Simulation summary

| Formula | Symmetry | Theory | Result |
|---|---|---|---|
| BiMgNi2O6 | R3, no. 146 | r2SCAN+U | number of electrons in occupied 2p states per O atom 5.1; band center ε_2p − EF of occupied O states -3.25 eV |
| La2PdPtSn4 | Amm2, no. 38 | r²SCAN | bare conduction-electron plasma energy Ep 3.99 eV; minimum unscreened plasma energy over polarizations 2.96 eV; first (lowest) plasmon energy 12.55 eV; opaque-surface solar absorptance α_sol 46 %; T_lum (film thickness 10 nm) 28 %; width of the hyperbolic frequency range 0.00 eV |
| CaMg2Ga6 | Immm | r²SCAN | V/N 20 Å³ per atom |
| La5CoIn | P4/mmm, no. 123 | r²SCAN | size of the In NMR quadrupolar coupling CQ 15.7 MHz; position of the highest-frequency peak in the indium NQR spectrum 2.62 MHz |
| AlPoBr | P21/c | r2SCAN+rVV10 shifted to the HSE06 gap | 589 nm index of refraction with vibration direction approximately normal to (100) 2.39; b-axis refractive index at 589 nm 2.60; refractive index at 589 nm at 6° to the c axis 2.65 |
| La3Ag4Ga4 | Immm, no. 71 | r²SCAN | plasma energy 3.70 eV; RMS Fermi velocity 4.25 ×10⁵ m/s; λ × ρ0 16.2 ×10⁻¹⁶ Ω m²; smallest principal plasma frequency 2.89 eV; maximum plasma frequency 4.69 eV; ρλ product along the best axis 9.90 ×10⁻¹⁶ Ω m² |
| BaAu2Ga3 | P6/mmm, no. 191 | r²SCAN | average Ba Bader charge 1.25 e; average Au Bader charge -0.82 e; average Ga Bader charge 0.13 e |
| La2RuAl3 | P63/mmc, no. 194 | r²SCAN | electronic DOS at the Fermi energy 0.29 per eV per atom |